First-principles data

1. Sr2ScNbO6 (C2/m), +3.6% shear strain between [001] and [010]: SCAN0 theoretical E<sub>gap</sub> 5.63 eV
2. Mg<sub>6</sub>GeO<sub>8</sub> (No. 225): BLYP+D3 hole conductivity effective mass (directional harmonic mean) 1.143 m_0